Simulation summary

orthorhombic zirconium disilicide (ZrSi2) in Cmcm, freestanding 0.73 nm thick membrane with (001) surface orientation, made, number of atomic layers: 4, T: 300 K, transport axis: [1-10] by PBEsol + non-self-consistent spin-orbit coupling on rescaled r2SCAN geometries (remark: not checked against measurements) -> ballistic conductance per unit width 4.51 G₀/nm, conductance per unit cross-section in the ballistic limit 0.481 ×10¹⁵ S/m², per-area ballistic conductance ratio (G/A)/(G/A)_bulk 1.99, conductivity relative to bulk at the same constant relaxation time 2.29
amorphous HfO2 on amorphous In3GaZn2O8, Zn atom (bonded to 3 O at 1.86 to 1.92 Å; 1.3 Å from the defect's centre; 1.5 Å into the amorphous In3GaZn2O8 from the interface) at an O vacancy with added 2 H (charge +4; 0.3 Å into the amorphous In3GaZn2O8 from the interface) in a stack by PBEsol ΔSCF on HSE06 geometries (remark: atoms' shifts narrowly missed their lab check; one small model of the interface; includes a wider rearrangement of the stack; the passivant doesn't stay bonded at the defect) -> change in the same atom's Zn 2p binding energy on introducing the defect 1.61 eV, initial-state component of the Zn 2p CLS vs. the same atom in the defect-free cell 1.84 eV, contribution of final-state screening to the zinc 2p XPS shift compared with the same atom without the defect -0.23 eV
a-In–Ga–Zn–O with cation ratio In:Ga:Zn = 2:3:1, O atom (bonded to 4 In; 3.49 Å from the defect) at interstitial H (charge -1; as H on metal; nearest metals In at 1.8 Å, In at 2.1 Å, Ga at 2.7 Å, Ga at 2.8 Å and In at 3.2 Å) by r2SCAN (remark: such values missed their lab check; a learned potential made the glass; the structure isn't a minimum in HSE06; usually not the lowest form at this charge; includes a lasting rearrangement of the glass; the sign means little, as η is near 1) -> C_Q(¹⁷O) 1.81 MHz, EFG asymmetry parameter η 0.95
bare cubic TaN(100), distorted, C atom (bonded to 3 H and C; one of 3 alike) of intact adsorbed GaEt3, coverage 0.65 per nm² by r2SCAN ΔSCF on r2SCAN+rVV10 geometries (remark: not checked against measurements; the thin slab distorts; the surface is metastable, as it has a lower form; the slab is probably too thin, so it may be 0.4 eV off) -> ΔBE (C 1s, adsorbate-free surface WF added) vs. C bonded to 3 H and C in TEGa gas -1.54 eV, initial-state part of the C 1s shift (relative to C bonded to 3 H and C in gaseous GaEt3, after adding the adsorbate-free surface's work function) 0.48 eV, final-state (screening) part of the C 1s shift (relative to C bonded to 3 H and C in gaseous GaEt3, after adding the adsorbate-free surface's work function) -2.02 eV
2×2-reconstructed InN(0001) surface with N adatoms and H coverage, reaction B(C2H5)3(g) + H* → B(C2H5)2* + C2H6(g) (exchange with a surface group; the molecule's C atom bonds to the surface group's H atom, and the rest of the molecule stays on the surface) at a surface N adatom, 1.30 nm² supercell by transition-state theory on HSE06-D3(BJ)//r2SCAN+rVV10 (remark: not checked against measurements) -> log10 k (s⁻¹) for barrier crossing from the adsorbed state, 400 °C -1.0, log10 k (s⁻¹) for barrier crossing from the adsorbed state, 550 °C 1.7, log10 k (s⁻¹) for barrier crossing from the adsorbed state, 700 °C 3.5
germanium-I, Al-S pair (Al_Ge–S_Ge), μ_tot(q = +1) = 0 μB, μ_tot(q = 0) = 1 μB by r2SCAN (remark: depends on the cell's size; such energies were too low in their lab check) -> vertical transition energy for radiative electron capture, initial charge state +1 0.15 eV, E_opt (vertical), electron photoionization to the conduction band from charge 0 0.20 eV, vertical transition energy for radiative hole capture, initial charge state 0 0.25 eV, vertical excitation energy from the VBM to the defect level, initial charge state +1 0.30 eV
W_Hf near the interface of monolayer WSe2 capped with amorphous HfO2, 3.4 Å deep in the a-HfO2 layer measured from interface 1, bonded to 6 O by TASK (remark: one site in one model; the same calculation in HSE06 missed its lab check) -> +2/+1 transition energy above the valence-band top of single-layer WSe2 0.84 eV, +1/0 transition energy above the valence-band top of single-layer WSe2 1.24 eV
gaseous B(SiH3)Cl2, name: dichloro(silyl)borane by G0W0@ωB97X-D3(BJ)//ωB97X-D3(BJ) (remark: not checked against measurements) -> binding energy of occupied level 9, counted from the highest, with levels of like energy grouped 25.6 eV, binding energy of occupied level 10, counted from the highest, with levels of like energy grouped 26.5 eV